DFT results

r2SCAN+rVV10 gives Mg2CrO3(OH)2 (space group Pbcm) a density of 3.33 g/cm³ and a cohesive energy of 4.72 eV/atom.
r2SCAN+rVV10 predicts that AlDy2FrO5 (space group P2_1/c) has a density of 7.02 g/cm³ and an energy above competing phases of 75 meV/atom.
r2SCAN meta-GGA predicts that Ta3V (space group Pmm2) has a density of 14.35 g/cm³, an energy above competing phases of 33 meV/atom, a cohesive energy of 7.16 eV/atom and a states at Fermi level of 0.72 per eV per atom.
r2SCAN meta-GGA gives Ag3Sc2Ge3 (space group Amm2) a density of 7.18 g/cm³, an energy above competing phases of 98 meV/atom, a cohesive energy of 3.89 eV/atom and a states at Fermi level of 0.43 per eV per atom.
DFT (PBEsol) gives Pd4Ni3Mg (space group P4/mmm) a density of 9.85 g/cm³, an energy above competing phases of 44 meV/atom and a states at Fermi level of 1.27 per eV per atom.
r2SCAN meta-GGA predicts that ordered Cs2Te0.25Se0.75 (space group Pm-3m) has a density of 3.76 g/cm³, an energy above competing phases of 5 meV/atom and a cohesive energy of 2.54 eV/atom.
r2SCAN+rVV10 predicts that AlHg2AgSe4 (space group I-42m) has a density of 6.66 g/cm³, an energy above competing phases of 17 meV/atom and a cohesive energy of 2.87 eV/atom.
r2SCAN meta-GGA predicts that HfAu2O5 (space group Pmn2_1) has a density of 10.70 g/cm³, an energy above competing phases of 37 meV/atom and a cohesive energy of 4.90 eV/atom.
r2SCAN meta-GGA gives Sr2LaGaS5 (space group Pnma) a density of 3.57 g/cm³, an energy above competing phases of 148 meV/atom and a cohesive energy of 4.70 eV/atom.
r2SCAN+U+rVV10 gives Fe3(PO4)(OH)6·3H2O (space group Cmc2_1) a density of 2.72 g/cm³ and an energy above competing phases of 32 meV/atom.
r2SCAN meta-GGA gives Ag2HfGeO5 (space group Pnma) a density of 7.62 g/cm³, an energy above competing phases of 37 meV/atom and a cohesive energy of 5.25 eV/atom.
r2SCAN+rVV10 gives WOI2 (space group C2/m) a density of 7.51 g/cm³, an energy above competing phases of 126 meV/atom, a cohesive energy of 4.34 eV/atom and a states at Fermi level of 0.44 per eV per atom.